Simulation summary

* gaseous RhCl2(OH), name: dichloro(hydroxo)rhodium: binary-encounter-Bethe (BEB) theory on Hartree-Fock orbitals with an ωB97M-V threshold (remark: not checked against measurements; Hartree-Fock's electronic state may differ from DFT's; a ground state's spin is unsure) total electron ionization cross section at 12 eV 0.230 Å², total electron ionization cross section at 15 eV 1.31 Å², total electron ionization cross section at 20 eV 3.92 Å², total electron ionization cross section at 30 eV 7.73 Å², total electron ionization cross section at 50 eV 11.1 Å², total electron ionization cross section at 70 eV 12.0 Å²